formula; space group; system; method; median speed (heat carriers along the best direction) [km/s]; median lifetime (heat carriers along the best direction) [ps]
BaCuGdTe₃; Cmcm; at 300 K; r2SCAN+rVV10; 1.4; 11